Simulation summary

Crystal  Space group  Theory  Result
cubic perovskite rubidium lead iodide  -  SevenNet-l3i5 (machine-learned potential)  Hill shear modulus 6.42 GPa; VRH Young's modulus 17.52 GPa; C11 45.02 GPa; C12 9.88 GPa; C44 2.76 GPa; Poisson's ratio (Voigt–Reuss–Hill average) 0.365
Mg2Hg4Se3Te3  P3m1  MACE-MPA-0+D3(BJ) (machine-learned potential)  Hill shear modulus 11.91 GPa; VRH Young's modulus 32.56 GPa; C11 59.93 GPa; C12 38.18 GPa; C13 28.36 GPa; C33 59.37 GPa
HfZr3W2N6  P-3m1  MACE-MPA-0 (machine-learned potential)  Hill shear modulus 101.7 GPa; VRH Young's modulus 269.6 GPa; C11 379.1 GPa; C12 151.3 GPa; C13 207.2 GPa; C33 469.6 GPa
NaYZr2O6  Fm-3m  MACE-MPA-0 (machine-learned potential)  Hill shear modulus 73.26 GPa; VRH Young's modulus 191.7 GPa; energy per atom referenced to the Amm2 structure 191.9 meV/atom
Hg4Te3Se  P-43m  Stillinger-Weber (force field)  Hill shear modulus 15.23 GPa; VRH Young's modulus 41.01 GPa; C11 59.57 GPa; C12 36.83 GPa; C44 18.53 GPa; Poisson's ratio (Voigt–Reuss–Hill average) 0.346
SbGa3PAs3  Pm  GFN1-xTB (tight binding)  Hill shear modulus 30.44 GPa; VRH Young's modulus 79.11 GPa
KSnAs  P63mc  DFT-r2SCAN  Hill shear modulus 18.75 GPa; VRH Young's modulus 46.25 GPa; C11 61.39 GPa; C12 18.22 GPa; C13 15.77 GPa
CoPt3Ni2  C2/m  SevenNet-l3i5 (machine-learned potential)  Hill shear modulus 72.58 GPa; VRH Young's modulus 196.4 GPa; Poisson's ratio (Voigt–Reuss–Hill average) 0.353; polycrystalline longitudinal sound velocity 4.535 km/s; speed of sound (shear waves, polycrystal) 2.162 km/s; θ_D from elastic constants 303.5 K
Zr5Nb2N7  C2/m  PET-OMAD-S (machine-learned potential)  Hill shear modulus 127.2 GPa; VRH Young's modulus 326.6 GPa; Poisson's ratio (Voigt–Reuss–Hill average) 0.284; polycrystalline longitudinal sound velocity 7.406 km/s; speed of sound (shear waves, polycrystal) 4.068 km/s; θ_D from elastic constants 599.5 K
CdPbO3  R32  SevenNet-l3i5 (machine-learned potential)  Hill shear modulus 36.50 GPa; VRH Young's modulus 98.85 GPa; C11 181.5 GPa; C12 110.3 GPa; C13 77.99 GPa; C33 141.1 GPa
Mg2PtCd  P63/mmc  PET-OMAD-S (machine-learned potential)  Hill shear modulus 19.58 GPa; VRH Young's modulus 54.31 GPa; C11 125.4 GPa; C12 103.2 GPa; C13 36.15 GPa; C33 130.4 GPa
cubic BaPbO3  Pm-3m  DFT-r2SCAN  Hill shear modulus 70.86 GPa; VRH Young's modulus 177.7 GPa; C11 234.2 GPa; C12 63.17 GPa; C44 62.48 GPa; Poisson's ratio (Voigt–Reuss–Hill average) 0.254